We ran PBEsol on BaZn2Al2 (P4/mmm) (remark: without LO-TO splitting) and found that its highest zone-center phonon is 257 cm-1.

We ran r2SCAN on the Ti-Pd compound TiPd (Pmma) (lattice fixed to that of TiAg) (remark: without LO-TO splitting) and found that its highest zone-center phonon is 185 cm-1.

We ran r2SCAN+D3(BJ) on Sb2S3 (P21/c) (+0.8% equibiaxial strain in (010)) (remark: without LO-TO splitting) and found that its highest zone-center phonon is 351 cm-1.

When gold gallium selenide (AuGaSe2) (P1) is calculated with rVV10 (remark: without LO-TO splitting), the highest zone-center phonon is 257 cm-1.